{"compound": "Hf2TiMnAl3", "space_group": "P6mm", "method": "DFT (PBEsol)", "bulk modulus [GPa]": 112}
{"compound": "orthorhombic Cr3ReFe2Al2", "space_group": "Fmmm", "method": "DFT (r2SCAN)", "bulk modulus [GPa]": 249}
{"compound": "monoclinic Ba2LiMgAu4Zn4", "space_group": "C2/m", "method": "DFT (PBEsol)", "bulk modulus [GPa]": 60}
{"compound": "BaMgTe2", "space_group": "R-3m", "method": "PET-MAD-S 1.6 (machine-learned potential)", "bulk modulus [GPa]": 41}
{"compound": "trigonal MgYZnGe2", "space_group": "P3m1", "method": "hybrid DFT (HSE06)", "bulk modulus [GPa]": 66}
{"compound": "orthorhombic Mn2SiSe4", "space_group": "Cmmm", "method": "hybrid DFT (HSE06)", "bulk modulus [GPa]": 55}
{"compound": "orthorhombic ordered LaZnAl2Si0.5Ge0.5", "space_group": "Amm2", "method": "PET-OMAD-S (machine-learned potential)", "bulk modulus [GPa]": 76}
{"compound": "cubic ZrZnCoAl", "space_group": "F-43m", "method": "PET-OMat-S (machine-learned potential)", "bulk modulus [GPa]": 134}
{"compound": "Ba2AlGa3Te8", "space_group": "P-42m", "method": "PET-OMAD-S (machine-learned potential)", "bulk modulus [GPa]": 23}
{"compound": "tetragonal LiFeI4", "space_group": "I-4", "method": "hybrid DFT (HSE06)", "bulk modulus [GPa]": 4}
{"compound": "In3Ga2Al2P7", "space_group": "I-4m2", "method": "GFN1-xTB (tight binding)", "bulk modulus [GPa]": 71}
{"compound": "monoclinic In4Al2NSbAs4", "space_group": "Pm", "method": "DFT (PBEsol)", "bulk modulus [GPa]": 63}